Within r²SCAN + SOC, monoclinic C<sub>18</sub>H<sub>14</sub>F<sub>4</sub>I<sub>2</sub>N<sub>4</sub> [C2/m] is found to have a SOC-induced valence-band spin splitting of 0.00 meV, a linear-in-k valence-band spin-splitting parameter of 0.00 eV Å, a conduction-band spin splitting of 0.00 meV and a spin-splitting coefficient α<sub>CB</sub> of 0.00 eV Å.
Within r²SCAN + SOC, monoclinic H<sub>3</sub>O<sub>8</sub>RbS<sub>2</sub> [P2<sub>1</sub>/c] is found to have a SOC-induced valence-band spin splitting of 0.00 meV, a linear-in-k valence-band spin-splitting parameter of 0.00 eV Å, a conduction-band spin splitting of 0.00 meV and a spin-splitting coefficient α<sub>CB</sub> of 0.00 eV Å.
rhombohedral ordered KGa<sub>0.5</sub>Al<sub>0.5</sub>F<sub>3</sub> [R-3] was studied in r²SCAN + SOC, where its SOC-induced valence-band spin splitting equals 0.00 meV, its linear-in-k valence-band spin-splitting parameter equals 0.00 eV Å, its conduction-band spin splitting equals 0.00 meV and its spin-splitting coefficient α<sub>CB</sub> equals 0.00 eV Å.
C14H20N2O2 [P21/c] was studied in r²SCAN + SOC, where its SOC-induced valence-band spin splitting equals 0.00 meV, its linear-in-k valence-band spin-splitting parameter equals 0.00 eV Å, its conduction-band spin splitting equals 0.00 meV and its spin-splitting coefficient α<sub>CB</sub> equals 0.00 eV Å.